r²SCAN predicts that Ti2Ni5Rh in Pbam has a density of states at the Fermi energy of 0.52 per eV per atom. r2SCAN+rVV10 gives FrIn3Br8 in P-3m1, trigonal an E_hull of 106 meV/atom, a D_calc of 3.50 g/cm3 and a spin-orbit-corrected formation energy per atom of -1.049 eV per atom. r²SCAN gives YFeB2 in Pnma, orthorhombic an abs(C_Q) for B of 0.395 MHz and a maximum boron nuclear quadrupole resonance (NQR) frequency of 0.202 MHz. r²SCAN gives ScHf3Zr3N8 in R-3m a n(Sc 3d) per atom summed over filled states of 1.4, a DOS-weighted average of E − E_F over occupied Sc 3d states of -3.89 eV, a n(Hf 5d) per atom summed over filled states of 2.2, a DOS-weighted average of E − E_F over occupied Hf 5d states of -4.35 eV, a n(Zr 4d) per atom summed over filled states of 2.3 and a DOS-weighted average of E − E_F over occupied Zr 4d states of -4.10 eV. r2SCAN+rVV10 gives PaO2I in Cmcm an elastic stiffness constant C44 of 16.5 GPa, an elastic stiffness constant C55 of 17.8 GPa and an elastic stiffness constant C66 of 9.7 GPa. r²SCAN predicts that Hf6RuAl2 in P-62m, hexagonal has a DOS at the Fermi level (SOC included) of 0.91 per eV per atom and a spin-orbit-corrected cohesive energy E_coh of 5.88 eV per atom. r²SCAN predicts that Cu3Rh3S8 in R-3m, rhombohedral has an average atomic basin volume of copper from Bader analysis of 12.5 Å^3, an average atomic basin volume of rhodium from Bader analysis of 13.6 Å^3 and an average atomic basin volume of sulfur from Bader analysis of 19.6 Å^3. r²SCAN predicts that O3-NaVS2 in R-3m has a density of states at the Fermi energy of 0.15 per eV per atom. r²SCAN gives La2Ni3AuGa4 in P-4m2, tetragonal a real part of the dielectric function at 633 nm of -6.5 and an imaginary relative permittivity (2nk) at 633 nm of 16. HSE predicts that CsPaOSe2 in P21/m, monoclinic has a calculated lowest direct bandgap of 3.08 eV, a calculated fundamental gap including spin–orbit effects of 3.00 eV and a calculated lowest direct bandgap including spin-orbit interaction of 3.03 eV. r²SCAN predicts that TaNiIr2 in P4/mmm, tetragonal has a magnetization of 0.15 T and a spin polarization at E_F of -32 %. r²SCAN predicts that SrNiRhSb2 in P4/nmm has a modulus of rigidity of 38.7 GPa, a tensile modulus of 102 GPa, a negative ratio of transverse to axial strain of 0.31, a D_calc of 7.72 g/cm3, a B of 91.1 GPa and a universal elastic anisotropy index of 0.08. r2SCAN+U predicts that BaSr3Mo4O12 in P4/nmm, tetragonal has an electron DOS effective mass of 4.7 m_e, an effective density of states for electrons at T = 300 K of 2.5e+20 cm⁻³, an energy offset of the next same-spin conduction band of 0.00 eV, an absolute energy difference between the majority- and minority-spin conduction band edges of 0.07 eV, a hole eff. mass of 1.5 m_e and a density of states effective mass of holes of 2.7 m_e. r2SCAN+rVV10 gives Bi4CdS7 in Cm, monoclinic an electron m* (∥ b) of 0.15 m_e, an electron effective mass along the a axis of 0.27 m_e and a m_e* (⊥ ab) of 21 m_e. r2SCAN+rVV10 predicts that Ag2OsBr6 in R-3, rhombohedral has a n(Ag 4d) per atom summed over filled states of 9.9, a silver 4d band centre (filled states only, valence band top at zero) of -2.56 eV, a n(Os 5d) per atom summed over filled states of 6.3, an osmium 5d band centre (filled states only, valence band top at zero) of -3.12 eV, a n(Br 4p) per atom summed over filled states of 5.3 and a bromine 4p band centre (filled states only, valence band top at zero) of -3.11 eV. r²SCAN gives La5Ga3 in C2/m, monoclinic a Ga–Ga nearest-neighbor distance of 2.77 angstrom and a closest La–Ga contact distance of 3.13 angstrom. HSE predicts that Ba3LuCrS6 in R-3c, rhombohedral has a calculated lowest direct bandgap of 2.93 eV. r²SCAN gives Ba2RhAuGa in P4/nmm, tetragonal a closest Rh–Ga contact distance of 2.52 angstrom, a closest Ba–Au contact distance of 3.22 angstrom and a closest Ba–Rh contact distance of 3.36 angstrom. r²SCAN predicts that CePt2In7 in I4/mmm has a D_calc of 9.47 g/cm3. r²SCAN gives orthorhombic Ti3Sn a ⟨q_Bader⟩(Ti) of 0.57 e and a ⟨q_Bader⟩(Sn) of -1.71 e. r2SCAN+U gives Li2NpPuF8 in I-4 a depth of the opposite-spin VBM below the overall VBM of 0.40 eV and a spin splitting between the conduction band edges of 1.46 eV. r2SCAN+rVV10 predicts that RbHgGa2I8 in P-3, trigonal has an electron DOS effective mass of 0.45 m_e, an effective density of states for electrons at T = 300 K of 7.5e+18 cm⁻³, an energy offset of the next same-spin conduction band of 1.53 eV, a hole eff. mass of 3.3 m_e, a density of states effective mass of holes of 7.0 m_e and an effective density of states for holes at T = 300 K of 4.6e+20 cm⁻³. r2SCAN shifted to the HSE06 gap gives LiAsTeO6 in P-31c, trigonal a n_∞ of 1.84, an electronic part of the relative permittivity (ε_el) of 3.40, a RI at 589 nm of 1.87, a zero-frequency electronic birefringence Δn(0) of 0.103, a birefringence at a wavelength of 589 nm of 0.108 and a V_d of 47. r²SCAN gives BaPtCuGa in R3m a CIELAB lightness L* of 77, an a* coordinate in CIELAB color space of 2, a b* value of 6 and a chroma (C*_ab) of 7. r²SCAN gives Pb6AmF15 in R3m, rhombohedral a net magnetic moment μ of 0.27 μB per atom. r2SCAN+rVV10 predicts that C20H20Cl4I2N4 in P-1 has a Pugh's ratio B/G of 3.03, a longitudinal sound velocity v_L of 2.98 km s⁻¹, a v_t of 1.43 km s⁻¹, a Debye-averaged speed of sound of 1.60 km s⁻¹, a θ_Debye of 212 K and a minimum lattice thermal conductivity κ_min of 0.64 W/mK. HSE predicts that CaYO2Cl in C2/m, monoclinic has a calculated bandgap energy of 5.51 eV. r²SCAN gives Ti6ZnC4 in Cmcm, orthorhombic a ⟨q_Bader⟩(Ti) of 1.55 e, a ⟨q_Bader⟩(Zn) of -1.48 e and a ⟨q_Bader⟩(C) of -1.95 e. r2SCAN+rVV10 predicts that C13H12CuN2O8 in P-1 has a closest H–O contact distance of 0.97 angstrom, a closest H–C contact distance of 1.08 angstrom, a closest C–O contact distance of 1.22 angstrom, a closest N–C contact distance of 1.33 angstrom, a C–C nearest-neighbor distance of 1.38 angstrom and a closest N–Cu contact distance of 1.89 angstrom. r²SCAN predicts that BiPtScO6 in P42nm, tetragonal has a valence-band hole effective mass within the ab plane of 2.1 m_e. r2SCAN shifted to the HSE06 gap predicts that CsCrO3(OH) in P21/c, monoclinic has a direct absorption onset at α = 1 μm⁻¹ of 4.42 eV, a calculated optical absorption onset relative to E_g of 0.04 eV, a direct absorption onset at α = 10 μm⁻¹ of 4.60 eV, a direct contribution to the absorption coefficient at 589 nm of 0.00 per μm and an ideal solar conversion efficiency of a 0.5 micron thick PV cell without phonon-assisted absorption of 0.0 %. r²SCAN predicts that T1-phase NaNbO3 in Cmcm, orthorhombic has an E_hull of 9 meV/atom, an atomization energy per atom of 5.94 eV per atom and a D_calc of 4.62 g/cm3. Measurements on NaNbO3 (orthorhombic, Pbcm) find a density of 4.55 g/cm³.